{"formula": "Ga3AlP3As", "sg": "R3m", "case": "neutral P vacancy (site 2 of 3), 32-atom cell", "xc": "PBE", "remark": "doubtful", "net spin moment of the cell [μB]": 0.126, "largest spin moment on one atom [μB]": 0.011}
{"formula": "MgBi2TiS6", "sg": "R3, rhombohedral", "case": "point defect Cd_Bi (site 2 of 2), site fraction 1/6", "xc": "PBEsol", "remark": "doubtful", "net spin moment of the cell [μB]": 0.265, "largest spin moment on one atom [μB]": 0.018}